DFT results

At the DFT-PBEsol level, GaSb11 (Cm, monoclinic) (remark: doubtful) shows a density of states within about 0.4 eV of the Fermi level of 0.362 states/eV per atom.